Benchmark for MoRuP (Pnma)

Band gap: calculated: DFT-r2SCAN 0.00 eV; r2SCAN+rVV10 0.00 eV; DFT-HSE06 0.00 eV | lab: 0 eV (Co2P type, a metal, no gap)